Calculated properties

a-Si3N4 with 4.3 NH2/nm² and 4.3 NH/nm², (cyclopentadienyl)trimethoxohafnium adsorbed on a full inhibitor layer of acetylacetone (enol) (bound by Hacac + NH2* → C5H7O2* + NH3; 3.4 per nm²), less one molecule per cell,, in-plane cell area 1.16 nm²
functional: r2SCAN+rVV10
remark: one patch of a glass that a learned potential made; the slab has a lower form
shortest distance from the molecule's Hf to an inhibitor's O: 2.29 Å
height of the precursor's Hf above the undisturbed layer's top heavy atom: 1.9 Å
net Bader charge of the adsorbed molecule: -0.03 e

bare Cu(111) surface, HfCl4 adsorbed on a full inhibitor layer of methanesulfonic acid (bound by MeSO3H → CH3SO3* + ½ H2; 5.4 per nm²), in-plane cell area 1.48 nm²
functional: r2SCAN+rVV10
remark: the reference layer relaxed to a lower form
shortest distance from the molecule's Hf to an inhibitor's O: 2.21 Å
height of the precursor's Hf above the undisturbed layer's top heavy atom: 2.2 Å
net Bader charge of the adsorbed molecule: -0.07 e

amorphous HfO2 with 6.7 OH per nm², HfCl4 adsorbed on a full inhibitor layer of acetic acid (bound by AcOH + OH* → C2H3O2* + H2O; 6.7 per nm²), 1.19 nm² cell
functional: r2SCAN+rVV10
remark: one patch of a glass that a learned potential made
shortest distance from the molecule's Hf to an inhibitor's O: 2.09 Å
height of the precursor's Hf above the undisturbed layer's top heavy atom: 1.1 Å
net Bader charge of the adsorbed molecule: -0.10 e

bare W(110) surface, HfCl4 adsorbed on a full inhibitor layer of HCOOH (bound by HCOOH → CHO2* + ½ H2; 7.4 per nm²), less one molecule per cell,, in-plane cell area 1.48 nm²
functional: r2SCAN+rVV10
shortest distance from the molecule's Hf to an inhibitor's O: 2.25 Å
shortest distance from the molecule's Cl to the surface's W: 2.47 Å
height of the precursor's Hf above the undisturbed layer's top heavy atom: 1.2 Å
net Bader charge of the adsorbed molecule: -0.03 e

amorphous SiO2 with 4.1 OH per nm², (cyclopentadienyl)tris(dimethylamido)hafnium adsorbed on a full inhibitor layer of HCOOH (bound by HCOOH + OH* → CHO2* + H2O; 4.1 per nm²), 1.45 nm² cell
functional: r2SCAN+rVV10
remark: one patch of a glass that a learned potential made; the slab has a lower form
shortest distance from the molecule's Hf to an inhibitor's O: 3.73 Å
height of the precursor's Hf above the undisturbed layer's top heavy atom: 2.2 Å
net Bader charge of the adsorbed molecule: 0.03 e

bare Pt(111), tetrakis(dimethylamido)hafnium adsorbed on a full inhibitor layer of ethanol (bound by EtOH → C2H5O* + ½ H2; 4.2 per nm²), 1.67 nm² cell
functional: r2SCAN+rVV10
remark: the reference layer relaxed to a lower form
shortest distance from the molecule's Hf to an inhibitor's O: 2.43 Å
height of the precursor's Hf above the undisturbed layer's top heavy atom: 1.9 Å
net Bader charge of the adsorbed molecule: 0.56 e

hydroxylated monoclinic ZrO2(-111), with 4.5 bridging OH per nm², HfCl4 adsorbed on a full inhibitor layer of butylphosphonic acid (bound by BuPO3H2 + OH* → PC4H10O3* + H2O; 4.5 per nm²), 1.33 nm² cell
functional: r2SCAN+rVV10
remark: the reference layer relaxed to a lower form
shortest distance from the molecule's Hf to an inhibitor's O: 2.09 Å
height of the precursor's Hf above the undisturbed layer's top heavy atom: -1.4 Å
net Bader charge of the adsorbed molecule: -0.10 e

a-Ta2O5 (4.7 OH/nm²), tetrakis(dimethylamido)hafnium adsorbed on a full inhibitor layer of ethanol (bound by EtOH + OH* → C2H5O* + H2O; 4.7 per nm²), less one molecule per cell,, in-plane cell area 1.27 nm²
functional: r2SCAN+rVV10
remark: one patch of a glass that a learned potential made; the slab has a lower form
shortest distance from the molecule's Hf to an inhibitor's O: 2.20 Å
shortest distance from the molecule's N to the surface's Ta: 2.18 Å
height of the precursor's Hf above the undisturbed layer's top heavy atom: 0.6 Å
net Bader charge of the adsorbed molecule: 0.15 e